Simulation summary

formula; space group; case; functional; bond length of adsorbed CO [Å]
K2HfF6; Fm-3m; (111) surface; DFT-r2SCAN; 1.126